Computed values

| crystal | space group | case | functional | ΔEf [eV] |
|---|---|---|---|---|
| iridium sulfide IrS2 | Pnma, No. 62 | neutral iridium vacancy, Ir-rich | r2SCAN | 2.92 |